HISS predicts that triclinic In2SiS2Se (P-1, no. 2) has a computed bandgap of 1.8 eV. DFT (r2SCAN) gives orthorhombic Sc8AsPBi6 (Immm, no. 71) a computed bandgap of 0.0 eV. r2SCAN+D3(BJ) gives a sheet of NiTeS (P3m1) (1 layer) a computed bandgap of 0.0 eV. vdW-DF2 predicts that hexagonal Co-Ni compound CoNi (P-6m2, no. 187) has a computed bandgap of 0.0 eV.